Calculated properties

Li2AuGe [F-43m], r2SCAN structure / r2SCAN+SOC + Boltzmann transport with a constant mean free path (remark: the same calculation in r2SCAN missed its lab check) / ordinary Hall effect (OHE) coefficient at 295 K (weak field, negative for electrons) 2.15 ×10⁻¹⁰ m³/C
CpTiCl3* + AlH(CH3)2* → CpTiCl2* + AlH(CH3)2Cl* on the Al-terminated γ-TiAl(110) surface / rev-vdW-DF2 (remark: this method missed its lab check; DFT didn't follow the whole path) / activation barrier from reactants adsorbed at infinite separation 0.42 eV
the gas-phase ion-pair formation e⁻ + WF3Cl → WF2Cl⁺ + F⁻ + e⁻ / r2SCAN-D4//ωB97X-D3(BJ) (remark: not checked against measurements; a ground state's spin is unsure) / thermochemical threshold Eth(0 K) 10.27 eV
the aqueous cleavage of the Ge-H bond of GeH(GeH3)2-H (a cluster model of germanium) by HF, 6 further explicit waters, etchant at 1 mol/L, direct path with no adduct / r2SCAN-D4/SMD//B3LYP-D4 (remark: this method missed its lab check; ωB97M-V's barriers for Ge and SiGe are far above those from measured etch rates) / Δ‡G at 25 °C (greatest increase from the reactants or any preceding local minimum) 122.9 kJ/mol / base-10 logarithm of the per-bond Eyring rate in s⁻¹ at 25 °C and an etchant concentration of 1 mol L⁻¹ -8.7